First-principles data

- Mo(NH₂)(PF₃)₅* → Mo(NH₂)(PF₃)₄* + PF₃* on the Mo/N-terminated β-Mo₂N(001) surface: rev-vdW-DF2 Mo-P bond length in the transition state (breaking bond) 2.96 Å, magnitude of the TS imaginary frequency with the slab atoms held fixed 122 1/cm, transition-state net Bader charge of the adsorbate -0.99 e, ΔE_ZPE‡ for the forward reaction -0.04 eV
- Co_i in amorphous Zr₂Al₂O₇, defect charge 0, ensemble average over cells: DFT-r2SCAN (remark: a learned potential made the glass; charge or spin leaves the guest in some cells) Bader charge of Co in the initial state of the migration 0.66 e, total spin moment at the initial state (IS) of the hop 2 Bohr magnetons, closest-atom distance from Co at the starting site for migration 1.96 Å, lattice strain energy of the amorphous network before the migration jump 1.32 eV
- α-cristobalite SiO2(101) with 4.9 single silanols per nm², band of the Si-O stretch of OH bonded to Si (mixed with the motion of the slab's own bonds; the higher in wavenumber of 2 such; one mode per cell) at the reacting site before the step Al-O-H* + HfCl4 → Al-O-HfCl3* + HCl (earlier: AlMe3 monomer binds at O-H and loses Me as CH4, then H2O replaces the grafted group's Me with OH, releasing CH4 (twice)), 1.6 nm² cell: r2SCAN+rVV10 (remark: not checked against measurements) IR band intensity per simulation cell (electric field along the surface normal) 23 km/mol
- regular Ga atom (as a self-trapping site) near the interface of amorphous SiO2 on amorphous InGaZnO4, a-InGaZnO₄ side, 5.4 Å from interface 1, site with 4 O nearest neighbors: HISS (remark: one site in one model; shallow levels aren't counted) only stable charge state within the gap of amorphous InGaZnO₄ 0.00 e
- indium zinc oxide (amorphous, 5 In per 1 Zn), In atom (bonded to 6 O; 3.98 Å from the defect) at an O vacancy (charge +2; the missing O was bonded to 3 In; nearest metals In at 2.3 Å, In at 2.5 Å, In at 3.2 Å, In at 3.6 Å and In at 3.7 Å): DFT-r2SCAN (remark: not checked against measurements; a learned potential made the glass; includes a lasting rearrangement of the glass; without the cell's charged background, about 0.2 eV higher per unit of positive charge; with the core hole its sign may differ) initial-state In 1s core-level shift (CLS) from the mean In binding energy in the defect-free film -0.40 eV, In 1s binding energy shift without final-state effects, relative to the same atom in the absence of the defect -0.07 eV
- gaseous BHFCl, name: chlorofluoroborane: binary-encounter-Bethe (BEB) theory on G0W0 levels//ωB97X-D3(BJ) (remark: not checked against measurements) total electron-impact ionization cross section at 200 eV 5.06 Å², total electron-impact ionization cross section at 500 eV 3.07 Å², total electron-impact ionization cross section at 1000 eV 1.89 Å²
- amorphous HfO2, reaction Hf-O + H2S → Hf-SH + H-O of one molecule with one Hf-O bond, at one 2.28 Å bond picked as typical, with the attacked Hf bonded to 8 O, and the leaving O to 4 Hf at angles of 90°, 97° and 100° to the bond: r2SCAN on r2SCAN+rVV10 geometries (remark: the same calculation in r2SCAN+rVV10 missed its lab check on reaction energies; a learned potential made the glass; other bonds change too; the search is unsure in glasses with a metal; the molecule falls apart with no barrier; includes a lasting rearrangement of the glass) ΔrE relative to the infinitely separated molecule and glass, negative if exoergic 4.87 eV
- interstitial H near the interface of amorphous Al2O3 on SnO(001), amorphous Al₂O₃ layer, 4.9 Å away from interface 2, bonded to 1 oxygen when the charge is +1 and to 2 aluminum when it is -1: HSE06+D3(BJ) (remark: one site in one model; one charge is only metastable; this method missed its lab check) Fermi level position above the SnO VBM where the stable charge state changes between +1 and 0 1.71 eV, trap depth below the SnO conduction band edge, +1/0 transition -1.47 eV, E(+1/0) − EV, with EV of amorphous Al₂O₃ 5.08 eV, energy from the +1/0 transition level up to the amorphous Al₂O₃ CBM 0.36 eV
- Ge-Si hydrolysis step in acidic wet etching of SiGe (modeled by the GeH(SiH₃)(OH)-SiH₃ cluster) with aqueous H₃O⁺, reactants plus 3 explicit H2O, etchant conc. 1 M, direct non-adduct route: ωB97M-V/SMD//B3LYP-D4 (remark: this method missed its lab check; a structure keeps a stray imaginary mode; probably too high, as the hydronium must stay beside the bond) transition-state electronic energy relative to separated reactants, Ge-O bond making, Ge-Si scission and H transfer 135.5 kJ mol⁻¹
- a-Si:H with 10 at.% H (H₁₂Si₁₀₈ model), reaction Si-Si + H2S → Si-SH + H-Si of one molecule with one Si-Si bond, at one 2.45 Å bond picked for a low product, with the attacked Si bonded to 1 H and 3 Si, and the leaving Si to 4 Si at angles of 109°, 119° and 122° to the bond: rev-vdW-DF2 on r2SCAN+rVV10 geometries (remark: barely checked against measurements; a learned potential made the glass; other bonds change too; probably about 0.2 eV too low, to judge by coupled cluster on molecules) activation energy relative to the molecule's lowest-energy state next to the bond 1.59 eV
- W2C (P-31m), Ca migration by the vacancy mechanism, on W's site, paired with a vacancy of W, rich limits set by the pure elements or spontaneous vacancies, ignoring other compounds: DFT-r2SCAN (remark: this method missed its lab check; diffusion in real samples may be far faster) Q with thermal equilibrium vacancies (W-rich limit) 4.37 eV, Q with thermal equilibrium vacancies (C-rich limit) 4.33 eV
- the reaction O2* → 2 O* on Rh(211) precovered with 5.6 Cl per nm², 1.07 nm² cell: rev-vdW-DF2 (remark: not checked against measurements; an adsorbed state may be short-lived) ΔEr (each adsorbed species calculated separately) -1.81 eV
- Al_Zr defect near the interface between amorphous ZrO₂ and the amorphous Al₂O₃ beneath it, a-ZrO₂ side, 1.3 Å from interface 1, site with 7 O nearest neighbors: DFT-HSE06 (remark: one site in one model; involves a charge at which the stack's own anions bond to each other; not converged with the cell's size; this method missed its lab check) E(+1/-1) − EV, with EV of amorphous Al₂O₃ 1.78 eV, energy from the +1/-1 transition level up to the amorphous Al₂O₃ CBM 3.65 eV
- SiHCl₃* → SiHCl₂* + Cl* on the Ni-terminated δ-Ni₂Si(100) surface (b < a < c setting) with 13.4 Si/nm² preadsorbed, cell cross-section 1.05 nm^2: harmonic transition-state theory on RPBE//rev-vdW-DF2 (remark: the reactant is unbound in this method, so this means little) log10(kf/s⁻¹) at 200 °C 5.3, log10(kf/s⁻¹) at 300 °C 6.5, log10(kf/s⁻¹) at 400 °C 7.4
- bare Cu(111) surface, O atom (in CO; bonded to C; one of 2 alike) of the adsorbed product of the step W(CO)5* → W(CO)4* + CO* (earlier: W(CO)6 dissociates at its bond to CO), at a coverage of 1.14/nm²: RPBE ΔSCF on r2SCAN+rVV10 geometries (remark: its lab check passed, but had no case like this; the product may have lower forms) BE(O 1s) relative to the Fermi edge with single-line experimental calibration 531.33 eV
- A-type La₂O₃, manganese at the lanthanum position, charge +2, spin 1, about C3v symmetry, nucleus: La with 7 O at 2.32 to 2.85 Å, 3.43 Å from the atom with the most spin, mean of 3 alike: DFT-HSE06 (remark: hardly checked against measurements for such a metal; the isotropic part lacks core polarization) ¹³⁹La isotropic hyperfine coupling constant 19.0 MHz, axial component T of the ¹³⁹La A-tensor (A∥ = a_iso + 2T) 2.44 MHz
- the reaction cyclo[CH(O)CHCH2CH2CHCH]* → chd* + O* on Ir(100), chd: 1,3-cyclohexadiene: rev-vdW-DF2 O-C bond length in the transition state (breaking bond) 2.01 Å, magnitude of the TS imaginary frequency with the slab atoms held fixed 357 1/cm, transition-state net Bader charge of the adsorbate -0.68 e, ΔE_ZPE‡ for the forward reaction -0.13 eV
- hexagonal wurtzite Al₀.₆₇Sc₀.₃₃N(0001) slab between the Ti-terminated (111) surfaces of two TiN electrodes shorted together, 8 cation planes thick, ordered alloy with zigzag chains of the rarer cation, rock-salt TiN strained to fit the film, abrupt single-domain model, with 1 N removed and 1 O added for each outermost cation at its top interface, polarized away from the top interface, planes counted from the interface that the polarization points away from: r2SCAN+rVV10 (remark: not checked against measurements; the electrode is strained by up to 5.6%) cation–anion polar displacement along the film normal in cation plane 8 0.55 Å
- solid C6H12BNO3 (SMILES C1C[N+]23CCO[B-]2(O1)OCC3), molecular crystal, space group Pca21, 4 formula units per primitive cell: rev-vdW-DF2 mean B-O bond length 1.456 Å, mean B-N bond length 1.681 Å, shortest intermolecular oxygen–hydrogen contact distance 2.32 Å, shortest intermolecular boron–hydrogen contact distance 2.81 Å, shortest intermolecular carbon–hydrogen contact distance 2.77 Å
- Al₄Sb₃As (#215), boron in an interstitial position, alloy with ordered site occupancies: r2SCAN+rVV10 with HSE06 band edges (remark: a lower state may be missing; spin-orbit coupling matters here, and is left out; a charge may not be stable) (1+/0) CTL above the VBM 0.98 eV, (1+/0) CTL below the CBM 0.44 eV, (0/1-) CTL above the VBM 1.05 eV, (0/1-) CTL below the CBM 0.37 eV
- Zr at the coincidence interface of Ru(0001) with Si-terminated 3C-SiC(111), one solute atom per 0.76 nm², matched at 4:3 surface cells, rotated by 30°, SiC strained by 1.4% and 1.4%: DFT-PBEsol (remark: the same calculation in r2SCAN missed its lab check; an idealized interface, with no sites tried inside the SiC; a lower, rearranged form on a fracture surface isn't counted; includes a transfer of charge that parted faces wouldn't have) change in ideal work of separation per segregant atom, Rice-Wang thermodynamic model, segregant on the SiC fracture surface (negative if embrittling) 1.46 eV
- amorphous Ga₂O₃, O atom (neighbours Ga at 1.79 Å (which has 4 O), Ga at 1.84 Å (4 O)), quenched sample no. 6, free of defects, convolved with a 1 eV broadening function, energies calibrated on the observed peak of ZnO: LAK with a full core hole on r2SCAN geometries (remark: not checked against measurements; a learned potential made the glass) X-ray absorption cross-section σ at O K-edge peak 1 of 2 0.98 Mb, σ_peak (O K-edge, 2nd of 2 peaks) 0.53 Mb
- zincblende AlSb, iodine at the antimony position, atoms exchanged with reservoirs of the pure elements: DFT-HSE06 (remark: not checked against measurements) formation energy for EF in the middle of the band gap 1.83 eV, q minimizing the formation energy E_f(q) at EF = Eg/2 above the VBM 2 e, defect formation energy of the +2 charge state for EF at the valence band edge 0.07 eV, defect formation energy of the 0 charge state for EF at the valence band edge 2.46 eV, defect formation energy of the -2 charge state for EF at the valence band edge 5.96 eV
- amorphous In-Ga oxide (In:Ga = 1:2), Ga atom (neighbours O at 1.89, 1.92, 1.97 and 2.13 Å; H at 1.68 Å; nearest metal Ga at 3.02 Å; 1.68 Å from the defect) at an O vacancy with one H 3.6 Å away (charge -1; as H on metal; the missing O was bonded to 1 In and 2 Ga; the metals nearest to the vacant site are In at 1.5 Å, Ga at 1.7 Å, In at 2.5 Å, Ga at 3.0 Å and Ga at 3.3 Å): r2SCAN ΔSCF (remark: not checked against measurements; a learned potential made the glass; metals trap two of the electrons, and in HSE06 such forms are almost never as stable as charge +1; without the cell's charged background, about 0.2 eV higher per unit of positive charge) ΔEB(Ga 2p) with respect to the pristine-film Ga average 0.06 eV
- La-substituted wurtzite Zn₀.₆₇Mg₀.₃₃O (cation-site fraction 4.17%) with compensating cation vacancies (cation-site fraction 2.08%), zero pressure, one Zn₂₉Mg₁₆La₂O₄₈ SQS: r2SCAN+rVV10 effective coordination number of Zn 4.0, d_mean(Zn), bond length 1.973 Å, effective coordination number of Mg 4.0, d_mean(Mg), bond length 1.970 Å, effective coordination number of La 4.2, d_mean(La), bond length 2.306 Å
- NH2NH adsorbed on Ru(10-15) precovered with 1.8 PhEt per nm², 1.69 nm² cell, PhEt: ethylbenzene: optB88-vdW//rev-vdW-DF2 (remark: the same calculation in rev-vdW-DF2 missed its lab check on clean surfaces; the clean surface was searched harder than the layer; the clean surface's cell may differ in width) adsorption energy relative to that on the clean surface (positive = destabilized) 0.33 eV
- In-Ga-Zn oxide (amorphous, 2:1:3 metal atomic ratio), O atom (bonded to 2 In, 1 Ga and 1 Zn; 3.05 Å from the defect) at interstitial H (charge -1; as a hydroxyl; nearest metals Zn at 2.4 Å, Zn at 2.5 Å, Ga at 2.5 Å, In at 2.8 Å and Ga at 3.0 Å): LAK on r2SCAN geometries (remark: such values missed their lab check; a learned potential made the glass; metals trap two of the electrons, and in HSE06 such forms are almost never as stable as charge +1; includes a lasting rearrangement of the glass) C_Q (e²qQ/h) of ¹⁷O 2.25 MHz
- In-Ga-Zn oxide (amorphous, 1:2:1 metal atomic ratio), O atom (bonded to 1 In, 1 Ga and 2 Zn; 3.31 Å from the defect) at interstitial H (charge -1; as H on metal; nearest metals Zn at 1.7 Å, Ga at 1.9 Å, Zn at 2.4 Å, Ga at 2.5 Å and In at 3.4 Å): DFT-r2SCAN (remark: not checked against measurements; a learned potential made the glass; usually not the lowest form at this charge; without the cell's charged background, about 0.2 eV higher per unit of positive charge; with the core hole its sign may differ) initial-state O 1s core-level shift (CLS) from the mean O binding energy in the defect-free film 0.29 eV, O 1s binding energy shift without final-state effects, relative to the same atom in the absence of the defect -0.15 eV
- the reaction SiF2I2* → SiF2I* + I* on Co/Si-terminated CoSi2(110): RPBE//rev-vdW-DF2 (remark: not checked against measurements) ΔEr (each adsorbed species calculated separately) -1.33 eV
- amorphous In-Ga-Zn oxide (In:Ga:Zn = 4:1:1), O atom (bonded to 4 In; 3.52 Å from the defect) at an O vacancy with one H 4.0 Å away (charge -1; as H on metal; the missing O was bonded to 4 In; the metals nearest to the vacant site are In at 1.7 Å, In at 1.9 Å, In at 2.0 Å, Zn at 3.7 Å and Ga at 3.8 Å): HSE06 on r2SCAN geometries (remark: such values missed their lab check; a learned potential made the glass; metals trap two of the electrons, and in HSE06 such forms are almost never as stable as charge +1) C_Q (e²qQ/h) of ¹⁷O 2.69 MHz
- OH⁻-induced rupture of the Si–Si bond in the model silicon cluster SiH₃-SiH₃ in water, 2 additional explicit water molecules, 1 M etchant, associative mechanism: PBE0-D3(BJ)/SMD//B3LYP-D4 (remark: this method missed its lab check) Gibbs energy change ΔG for forming the prereaction complex from the separated reactants at 25 °C 29.4 kJ mol⁻¹, G(TS1) − G(separated reactants) for Si–O formation at 25 °C 40.5 kJ mol⁻¹, Gibbs free energy of the first intermediate (adduct) relative to the separated reactants at 25 °C 28.4 kJ mol⁻¹, Gibbs free energy of the second intermediate (bond cleaved, new group on the central atom) relative to the separated reactants at 25 °C 17.7 kJ mol⁻¹, G(TS3, H transfer) − G(isolated reactants) at 25 °C 17.0 kJ mol⁻¹, ΔGPC relative to isolated reactants (T = 25 °C) -65.4 kJ mol⁻¹
- diamond cubic Si (#227), indium–platinum complex (In(Si)–Pt(Si)), charge 0, spin 1/2, about Cs symmetry, nucleus: Si with 4 Si at 2.35 to 2.36 Å, 3.76 Å from the atom with the most spin, mean of 2 alike: DFT-HSE06 (remark: the isotropic part lacks core polarization) ²⁹Si A-tensor principal component of least magnitude -14.3 MHz, ²⁹Si principal hyperfine coupling constant (intermediate in magnitude) -14.8 MHz, ²⁹Si A-tensor eigenvalue of greatest magnitude -25.8 MHz